Computed values

[r²SCAN] Zr2AuC [No. 63]: formation energy = -0.87 eV/atom
[SevenNet-l3i5 (machine-learned potential)] CaMnAsH [No. 129]: formation energy = -0.46 eV/atom